RPBE ΔSCF on r2SCAN+rVV10 geometries run on adsorbate-free Mo(110), surface Mo atom (bonded to 10 Mo, and to C of the adsorbate; level with the adsorbate-free surface's top heavy atom; one of 4 alike) beside intact adsorbed Ru(EtCp)2, adsorbed at an areal density of 0.89/nm² (remark: its lab check passed, but had no case like this; partly dissociated, with a bond stretched by over 18%) finished: molybdenum 3d5/2 electron binding energy below the Fermi level after calibration against a single experimental peak = 227.73 eV, Mo 3d5/2 core-level shift with respect to the substrate line = -0.16 eV
r2SCAN ΔSCF on r2SCAN+rVV10 geometries run on amorphous Al₂O₃ with 7.2 F atoms/nm², C atom (bonded to H, 2 C and Co; one of 5 alike) of intact adsorbed CoCp(CO)2, adsorbed at an areal density of 0.90/nm² (remark: its lab check passed, but had no case like this; one small patch, and a learned potential made the glass; the surface is metastable, as it has a lower form; a bond of the surface opens) finished: EB(C 1s) (adsorbate-free surface E_vac = 0, calibrated to one experimental line) = 291.13 eV
B2GP-PLYP-D3(BJ)//ωB97X-D3(BJ) run on gas-phase ion-pair formation e⁻ + SnCl3(NHMe) → SnCl2(NHMe)⁺ + Cl⁻ + e⁻ (remark: not checked against measurements) finished: thermochemical onset at 0 K = 7.81 eV
r2SCAN+rVV10 run on amorphous SiO2, one NH3 molecule, at one cell's bottleneck, in a ring of 9 Si and 9 O atoms, centred 2.48 Å from the nearest atom of the undisturbed glass, closest contact H to O 2.27 Å, at the transition state (remark: a learned potential made the glass) finished: 7th highest guest harmonic frequency in the frozen-host approximation = 320 cm^-1, 8th highest guest harmonic frequency in the frozen-host approximation = 270 cm^-1, 9th highest guest harmonic frequency in the frozen-host approximation = 250 cm^-1, 10th highest guest harmonic frequency in the frozen-host approximation = 170 cm^-1, 11th highest guest harmonic frequency in the frozen-host approximation = 120 cm^-1
r2SCAN-D4//ωB97X-D3(BJ) run on gas-phase dissociative ionization e⁻ + SiMe3(NMe2) → SiMe3 + NMe2⁺ + 2 e⁻ (remark: not checked against measurements; a ground state's spin is unsure; the ion is taken intact, though it has a lower isomer) finished: thermochemical onset at 0 K = 12.31 eV
PBEsol ΔSCF on r2SCAN+rVV10 geometries run on amorphous HfO2 with 6.7 OH per nm², Br atom (bonded to Hf; accepting an H bond from O; one of 3 alike) of intact adsorbed HfBr4, coverage 0.84 per nm² (remark: not checked against measurements; one small patch, and a learned potential made the glass) finished: chemical shift ΔEb of the bromine 3d5/2 binding energy relative to bromine bonded to hafnium in HfBr₄ vapour = -2.95 eV
rev-vdW-DF2 run on dissociation of adsorbed CH₃CHCH into CH₂CHCH* and H* on Al-terminated RuAl(100) (remark: this method missed its lab check) finished: transition-state energy relative to the adsorbed reactant = 1.35 eV
PBE0-D3(BJ) run on gaseous Zr(NHiPr)(NMe2)3 finished: shortest Zr-N bond in the coordination sphere of the central atom = 2.041 Å, longest zirconium-nitrogen distance from centre to ligand = 2.064 Å, central Zr atomic charge from intrinsic atomic orbitals = 1.39 e, QTAIM charge on the central Zr = 2.40 e